We ran rev-vdW-DF2 on the reaction Ru(cyclo[C(CH2)CHCHCHCH])* → Ru* + cyclo[C(CH2)CHCHCHCH]* on Ru(0001) (remark: DFT didn't follow the whole path) and found that its transition-state Ru–C bond length for the bond being broken is 2.29 Å, its TS imaginary mode frequency with a frozen slab (absolute value) is 52 cm^-1, its net QTAIM charge on the adsorbate in the transition state is -0.56 e and its ΔE$_{ZPE}$‡ for the forward reaction is -0.08 eV.